Computed values

zinc-blende indium(III) phosphide, H-vacancy pair (H_i–V_P), charge 0, C2v symmetry, atom: the defect's H, with 2 In as neighbours | r²SCAN (remark: the cell may be too small; may depend on the cell's size and k-points) | bond angle θ(In-H-In): 162 °